Calculated properties

| Compound | Space group | System | Theory | Remark | Result |
|---|---|---|---|---|---|
| LaAuO2 | Pnnm | +1.5% biaxial strain in the (010) plane | AM05 | - | calculated band-gap energy 2.28 eV |
| Zn₂BaO₃ | Immm | - | SevenNet-l3i5 (machine-learned potential) | - | modulus of rigidity (Hill average) 45.70 GPa; Young's modulus E in the Hill approximation 120.2 GPa; VRH Poisson's ratio 0.315; polycrystalline P-wave velocity 5.197 km/s; polycrystalline shear wave velocity 2.699 km/s; elastic-constant Debye temperature T_D 373.6 K |
| NiFe₃ | Immm | at p = 2 GPa | PET-OMat-S (machine-learned potential) | - | V/N 11.4 Å3/atom |
| C₃H₆N₂S | P2₁/c | at p = 2 GPa | rVV10 | without LO-TO splitting | highest-frequency Γ mode without LO–TO splitting 3403 1/cm |